First-principles data

PBEsol+D3(BJ)+U gives ordered Mg0.75Zn0.25S0.5Te0.5 (C2) (remark: doubtful: it includes the strain energy of another functional's geometry) a ΔH_mix relative to Mg2STe (I-42d) and Zn2STe (I-42d) of 9.226 meV atom⁻¹.